Simulation summary

According to r2SCAN, O interstitial in amorphous In-Ga-Zn-O (In:Ga:Zn = 4:1:1) (peroxide dumbbell when relaxed at charge 0, O–In bonds of 2.10/2.37 Å at one end and 2.23/2.28 Å at the other, ε<sub>F</sub> at CBM, vs. ½O<sub>2</sub>) (remark: a learned potential made the glass; not checked against measurements, and a related check on crystals missed; a single hole may be bound too weakly; one site in one model; a lower form of another sort isn't counted) has a formation energy (charge -1) of -0.05 eV.